bare Ru(0001), reaction Ru(EtCp)2 → C14H17Ru* + H* (by C-H scission; Ru(EtCp)2 = bis(ethylcyclopentadienyl)ruthenium), 1.01 nm² cell by r2SCAN+rVV10 (remark: crowded by its periodic images) → Bader charge on the reacting C atom in the transition state -0.30 e, Bader charge on the reacting H atom in the transition state -0.05 e